DFT results

With r2SCAN+rVV10, we obtain for the reaction C2H2(g) → C2H2* (addition to dangling bonds; one C atom bonds to each site) at the two atoms of one dimer (bare Ge and bare Ge) on otherwise H-covered Ge(001)-2×1 (2.56 nm² cell) a TS bond distance C-Ge, shorter of the two bonds formed in the reaction of 2.13 angstrom, a distance between C and Ge at the transition state, the longer of two bonds the reaction forms of 3.03 angstrom and a lower bound on the TS imaginary frequency of 195 cm⁻¹.

With r2SCAN+rVV10, we obtain for the reaction In(CH3)2* → InCH3* + CH3* (decomposition of an adsorbed fragment; the group's CH3 moves to a surface Ge atom that is three or more bonds from its site, and its In atom bonds to a surface Ge atom that is two bonds from its site) at the two atoms of one dimer (Ge-In(CH3)2 and Ge-CH3) on otherwise clean Si(001)-2×1, with its top layer of Ge (2.36 nm² cell) a transition-state interatomic distance of the C–Ge bond made in the reaction of 2.44 angstrom, a transition-state interatomic distance of the In–Ge bond made in the reaction of 4.20 angstrom, a transition-state interatomic distance of the In–C bond broken in the reaction of 2.32 angstrom and a lower bound on the TS imaginary frequency of 143 cm⁻¹.